First-principles data

SiO2 on strained Si0.75Ge0.25(110) lattice-matched in plane to Si, Ge atom (bonded to 4 Si at 2.38 to 2.40 Å; 8.5 Å into the Si0.75Ge0.25 from the interface) in a stack by HSE06 hybrid DFT (remark: one small model of the interface) → IAO-derived net atomic charge q(Ge) in the ground state -0.09 e
nitrided GeO2/Ge(001), Ge atom (bonded to 2 N at 1.87 to 1.88 Å and 2 Ge at 2.46 to 2.57 Å; 0.8 Å into the Ge from the interface) in a stack by HSE06 hybrid DFT (remark: one small model of the interface) → IAO-derived net atomic charge q(Ge) in the ground state 0.73 e